{"compound": "interstitial O at the coincidence interface of Al3Sc(111) with Ru(0001)", "system": "one solute atom per 0.87 nm², matched at 3:13 surface cells, rotated by 16.1°, Ru strained by 2.7% and 2.7%", "method": "r²SCAN", "remark": "not checked against measurements; an idealized interface, with no sites tried inside the Ru; the conductor would break within itself first", "bulk-to-free-surface segregation energy of an interstitial solute, bulk Al3Sc to Al3Sc fracture surface (negative ⇒ segregation favoured) [eV]": -1.68}
{"compound": "interstitial N at the coincidence interface of Al3Sc(111) with N-terminated TiN(111)", "system": "Γ = 1/0.87 atoms/nm², 1:4 interface supercell, twisted by 0°, TiN lattice strained -3.4% and -3.4%", "method": "r²SCAN", "remark": "not checked against measurements; an idealized interface, with no sites tried inside the TiN; the conductor would break within itself first", "bulk-to-free-surface segregation energy of an interstitial solute, bulk Al3Sc to Al3Sc fracture surface (negative ⇒ segregation favoured) [eV]": -0.70}
{"compound": "N_i at the Al3Sc(111)/Ti(0001) CSL interface", "system": "A = 0.87 nm² per solute, coincidence lattice of 1:4 surface meshes, azimuthal rotation 0°, Ti strained by -1.6% and -1.6%", "method": "r²SCAN", "remark": "not checked against measurements; an idealized interface, with no sites tried inside the Ti; a lower, rearranged form isn't counted; the conductor would break within itself first", "free-surface segregation energy from an interstitial site in bulk Al3Sc (negative if bound) (solute on the Ti fracture surface) [eV]": -2.32}
{"compound": "interstitial B at the coincidence interface of Al3Sc(111) with Ta-terminated WC-type TaN(0001)", "system": "one solute atom per 0.87 nm², matched at 1:4 surface cells, rotated by 0°, TaN strained by -1.6% and -1.6%", "method": "r²SCAN", "remark": "not checked against measurements; an idealized interface, with no sites tried inside the TaN; the host has moments that may be an artifact; the conductor would break within itself first", "bulk-to-free-surface segregation energy of an interstitial solute, bulk Al3Sc to Al3Sc fracture surface (negative ⇒ segregation favoured) [eV]": -1.04}